Computed values

[r2SCAN+rVV10] Cl-covered monoclinic HfO2(-111), 9.2 Cl atoms/nm², ligand transfer Cl* + H(Me2amd) → Me2amd* + HCl (Me2amd = N,N'-dimethylacetamidinate), which hands Me2amd to a top Hf atom (originally bonded to 4 O and 3 Cl), 1.31 nm² slab cell (remark: not checked against measurements; a far lower form of the product probably exists; a surface atom is also pulled from its site; includes a rearrangement after desorption; includes the strain of a crowded layer; the product has a lower form): desorption energy of the gaseous product = -0.08 eV
[HSE06-D3(BJ)//r2SCAN+rVV10] amorphous Ta2O5 with 4.7 OH per nm², etch step *Ta + *OH + HF(g) → *Ta-F + H2O(g) (HF turning OH into H2O), at a site with one Ta that starts bonded to O at 1.90, O at 1.90, O at 1.90, O at 2.04, O at 2.09 and O at 2.10 Å, 1.27 nm² cell (remark: not checked against measurements; a better way to the gas may need less; one patch of a glass that a learned potential made; the surface is metastable, as it has a lower form): desorption energy of the gaseous product = 1.18 eV
[r2SCAN+rVV10] Si0.5Ge0.5(100)-(2×1), with one Cl on each dimer atom, etch step (*Si)GeCl3 + Cl(g) → *Si• + GeCl4(g) (Cl• breaking the last Ge-Si back bond, from the Ge side; once the site has reacted with 2 Cl2), at a site where one Ge atom starts bonded to Cl at 2.17, Cl at 2.18, Cl at 2.19, Si at 2.53 Å, 1.22 nm² cell (remark: not checked against measurements; includes the strain of a crowded layer; one random arrangement of the alloy): desorption energy of the gaseous product = 0.34 eV
[rev-vdW-DF2//r2SCAN+rVV10] bare In0.5Ga0.5As(110), etch step *AsH2 + *AsH → *As + AsH3(g) (AsH3 forming from AsH2 and a neighbouring AsH; once the site has reacted with 3 HCl), 1.46 nm² cell (remark: not checked against measurements; includes a rearrangement after desorption; other bonds change too; the alloy is an ordered stand-in; the product's form varies between like surfaces): desorption energy of the gaseous product = -0.25 eV
[HSE06-D3(BJ)//r2SCAN+rVV10 with a CCSD(T) cluster correction] α-cristobalite SiO2(101) surface with OSiMe3 and OH densities of 2.4 and 2.4 nm⁻², reaction O-H* + AlMe3 → O-AlMe2* + CH4 (first ligand exchange), A_cell = 1.63 nm² (remark: not checked against measurements; includes a rearrangement after desorption): desorption energy of the gaseous product = -0.22 eV
[HSE06-D3(BJ)//r2SCAN+rVV10] hydroxylated monoclinic ZrO2(-111), with 4.5 bridging OH per nm², reaction O-H* + Zr(NEt2)4 → O-Zr(NEt2)3* + HNEt2 (first ligand exchange), 1.33 nm² cell (remark: not checked against measurements; includes a rearrangement after desorption): desorption energy of the gaseous product = -0.17 eV
[HSE06-D3(BJ)//r2SCAN+rVV10 with a ωB97M-V cluster correction] Si(111), with one F on each top Si atom, etch step (*Si)3Si• + PF5(g) → (*Si)3SiF + PF4(g) (the dangling bond taking F from PF5), 1.15 nm² cell (remark: not checked against measurements): desorption energy of the gaseous product = 0.18 eV
[rev-vdW-DF2//r2SCAN+rVV10] RuAl(110) surface carrying 9.0 F atoms per nm² on its terrace, etch step *RuF3 + *F → RuF4(g) (the Ru is an adatom, and takes F from the terrace), 1.00 nm² slab cell (remark: not checked against measurements; includes a rearrangement of the surface; its electronic state is in doubt; other bonds change too; r2SCAN+rVV10's magnetism here may be an artefact; the open-shell product is less sure): desorption energy of the gaseous product = 4.02 eV